Crystal & Symmetry & Case & Method & Result \\
\hline
VMoS2Se2 & P-6m2 & - & r²SCAN+rVV10 & largest spin moment on one atom 1.051 μB \\
WVSe₂Te₂ & #187 & - & DFT (r2SCAN) & net magnetic moment 0.17 μB/atom \\
ThCr2Si2-type LaCo₂Si₂ & #139 & - & revPBE & computed band gap 0.00 eV \\
TaNbAsP & Imm2 & -2.4% biaxial strain in the (010) plane & SevenNet-0 (machine-learned potential) & volume 16.7 Å³/atom \\